Computed values

YPdCd (P-62m) | optPBE-vdW (remark: doubtful: it includes the strain energy of another functional's geometry) | formation energy -0.71 eV per atom
Ni2AuSn2Sb2 (R-3m) | SevenNet-0 (machine-learned potential) | formation energy -0.23 eV per atom